Formula; Symmetry; Case; Method; Distance between the Ge-Te neighbours that the load stretches most (at 7.5% tensile strain) [Å]; Distance between the Ge-Te neighbours that the load stretches most (at 8.8% tensile strain) [Å]; Distance between the Ge-Te neighbours that the load stretches most (at 10% tensile strain) [Å]; Distance between the Ge-Te neighbours that the load stretches most (at 11% tensile strain) [Å]; Distance between the Ge-Te neighbours that the load stretches most (at 12.5% tensile strain) [Å]; Distance between the Ge-Te neighbours that the load stretches most (at 15% tensile strain) [Å]
GeTe; R3m; polar rhombohedral structure, in tension along [0001], other stresses relaxed; r2SCAN; 3.466; 3.493; 3.522; 3.544; 3.581; 3.639